Computed values

Compound & Symmetry & Case & Method & Calculated bandgap energy [eV] \\
\hline
trigonal MoWN2 & No. 156 & superlattice, 4/4 stacking & LDA (VWN) & 0.0 \\